Calculations on tetragonal Fe2LaP2 (#139) with GGA-PBE yield a N(E) within ~0.2 eV of E_F of 0.668 states/eV per atom.